DFT results

| crystal | case | functional | remark | log10 of forward reaction events per site per second at 250 °C, disregarding the reverse reaction |
|---|---|---|---|---|
| amorphous Al2O3 surface bearing 7.2 OH groups per nm² | reaction O-H* + IiPr → O* and (IiPr·H)* (IiPr = 1,3-diisopropylimidazol-2-ylidene), A = 2.22 nm², P = 10 Pa | transition-state theory on ωB97M-V//r²SCAN+rVV10 | r2SCAN+rVV10 missed its lab check on sticking probabilities; no saddle was found; one patch of a glass that a learned potential made; the path is probably at a poor site; the slab has a lower form | 4.3 |